## Cl6K2W (I4/mmm, no. 139)
r²SCAN+rVV10 results
density: 3.40 g/cm³
energy above competing phases: -24 meV/atom
cohesive energy: 3.70 eV/atom

## Li8Bi2O7 (C2/m)
r2SCAN meta-GGA results
density: 4.83 g/cm³
cohesive energy: 3.92 eV/atom

## Br2GeLa2 (P-3m1, no. 164)
r²SCAN+rVV10 results
density: 5.09 g/cm³
energy above competing phases: -6 meV/atom
cohesive energy: 4.83 eV/atom

## F3Li3O3W (P21/m, no. 11)
r²SCAN+rVV10 results
density: 4.77 g/cm³
energy above competing phases: 82 meV/atom
cohesive energy: 5.22 eV/atom

## BaV2F6 (P63/mmc)
r²SCAN+U results
density: 4.17 g/cm³

## CoCrI4 (P21212, no. 18)
r²SCAN+U+rVV10 results
density: 5.31 g/cm³

## moganite (O2Si)
r2SCAN meta-GGA results
density: 2.63 g/cm³
energy above competing phases: -388 meV/atom
cohesive energy: 6.47 eV/atom
lab value: O2Si (hexagonal): density = 2650 kg/m³ (298 K); O2Si (phase not stated): cohesive energy = 433 kcal/mol, or 6.26 eV per atom

## CuF4Rb (I4/mcm, no. 140)
r2SCAN meta-GGA results
density: 3.64 g/cm³
cohesive energy: 3.50 eV/atom

## Ag2GeRaS4 (I-42m, no. 121)
r2SCAN meta-GGA results
density: 5.45 g/cm³
energy above competing phases: -28 meV/atom
cohesive energy: 3.77 eV/atom

## HfI7Mo (C2/m, no. 12)
r²SCAN+rVV10 results
density: 5.61 g/cm³
energy above competing phases: 6 meV/atom
cohesive energy: 3.27 eV/atom

## Cu3O2Rb (C2/c, no. 15)
r2SCAN meta-GGA results
density: 4.16 g/cm³
cohesive energy: 3.78 eV/atom

## CdCl6Cs2Pd (Fm-3m, no. 225)
r²SCAN+rVV10 results
density: 4.30 g/cm³
cohesive energy: 3.14 eV/atom

## CrCuFe2S5 (Pnma, no. 62)
r2SCAN meta-GGA results
density: 3.84 g/cm³
energy above competing phases: 39 meV/atom
cohesive energy: 4.15 eV/atom

## Cd3Te4Tl2 (P-4m2, no. 115)
r²SCAN+rVV10 results
density: 6.77 g/cm³
energy above competing phases: 29 meV/atom
cohesive energy: 2.50 eV/atom

## BaNi2GeP (P4/nmm)
r2SCAN meta-GGA results
density: 6.14 g/cm³
energy above competing phases: 50 meV/atom
cohesive energy: 4.39 eV/atom
states at Fermi level: 0.67 per eV per atom

## Mg3MnNi2 (Fd-3m, no. 227)
r2SCAN meta-GGA results
density: 4.33 g/cm³
energy above competing phases: -11 meV/atom
cohesive energy: 3.11 eV/atom
states at Fermi level: 0.55 per eV per atom